First-principles data

[PBE0-D3(BJ)//ωB97X-D3(BJ)] the gas-phase dissociative ionization e⁻ + PdCp2 → PdCp⁺ + Cp + 2 e⁻ (remark: not checked against measurements; a ground state's spin is unsure): 0 K thermochemical limit for the reaction = 9.32 eV
[PBE0-D3(BJ)//ωB97X-D3(BJ)] gas-phase dissociative electron attachment e⁻ + PMe2(NiPr2) → PMe2 + NiPr2⁻ (remark: not checked against measurements): 0 K thermochemical limit for the reaction = 2.14 eV
[ωB97M-V//ωB97X-D3(BJ)] electron-induced ionization and fragmentation of an isolated Co(SiH3)(CO)2 molecule into a rearranged Co(SiH3)(CO)⁺ ion and a neutral CO fragment (2 outgoing electrons) (remark: not checked against measurements; a ground state's spin is unsure; spin-contaminated): 0 K thermochemical limit for the reaction = 8.29 eV
[B2GP-PLYP-D3(BJ)//ωB97X-D3(BJ)] gas-phase dissociative electron attachment e⁻ + CoFCl(tmeda) → CoFCl⁻ + tmeda, tmeda: tetramethylethylenediamine (remark: not checked against measurements; spin-contaminated): 0 K thermochemical limit for the reaction = 0.29 eV
[CCSD(T)//ωB97X-D3(BJ)] gas-phase dissociative electron attachment e⁻ + Si(OMe)2(OiPr) → Si(OMe)(OiPr)⁻ + OCH3 (remark: not checked against measurements): 0 K thermochemical limit for the reaction = 3.06 eV
[B2GP-PLYP-D3(BJ)//ωB97X-D3(BJ)] gas-phase dissociative ionization e⁻ + ScCl2(NMe2) → ScCl(NMe2)⁺ + Cl + 2 e⁻ (remark: not checked against measurements): 0 K thermochemical limit for the reaction = 11.42 eV
[ωB97M-V//ωB97X-D3(BJ)] gas-phase ion-pair formation e⁻ + MnCp(CO)(OH2) → Mn(CO)(OH2)⁺ + Cp⁻ + e⁻ (remark: not checked against measurements; a ground state's spin is unsure): 0 K thermochemical limit for the reaction = 7.09 eV
[PBE0-D3(BJ)//ωB97X-D3(BJ)] gas-phase ion-pair formation e⁻ + Pt(CO)3(SMe2) → Pt(CO)2(SMe2)⁻ + CO⁺ + e⁻ (remark: not checked against measurements): 0 K thermochemical limit for the reaction = 14.24 eV
[CCSD(T)//ωB97X-D3(BJ)] the gas-phase dissociative electron attachment e⁻ + WHCl5 → WCl5 + H⁻ (remark: not checked against measurements): 0 K thermochemical limit for the reaction = 0.63 eV
[r²SCAN-D4//ωB97X-D3(BJ)] the gas-phase dissociative ionization e⁻ + FeCpMe(CO)2 → FeCpMe(CO) + CO⁺ + 2 e⁻ (remark: not checked against measurements): 0 K thermochemical limit for the reaction = 15.68 eV
[r²SCAN-D4//ωB97X-D3(BJ)] gas-phase dissociative electron attachment e⁻ + VCl3(NEt2) → VCl2(NEt2) + Cl⁻ (remark: not checked against measurements; a structure keeps a stray imaginary mode): 0 K thermochemical limit for the reaction = 0.17 eV
[CCSD(T)//ωB97X-D3(BJ)] gas-phase ion-pair formation e⁻ + GeH(NMe2)2 → Ge(NMe2)2⁺ + H⁻ + e⁻ (remark: not checked against measurements): 0 K thermochemical limit for the reaction = 7.99 eV